Simulation summary

Ti(N(CH3)2)2(NH3)Cl2 adsorbed on N/Ti-terminated TiN(100)
functional: rev-vdW-DF2
Ti-Cl bond length within the adsorbate: 2.42 Å